DFT results

DFT-PBEsol predicts that Sb randomly substituted for Si in CoSi₂ (space group No. 225) (2.9 per 100 lattice sites, or 4% of the Si sites) has a d_min(Sb–Sb) of 2.86 angstrom, a closest Sb···Co contact of 2.38 angstrom, a closest Sb···Si contact of 2.70 angstrom, a d_min(Co–Co) of 3.59 angstrom, a closest Co···Si contact of 2.23 angstrom and a d_min(Si–Si) of 2.52 angstrom.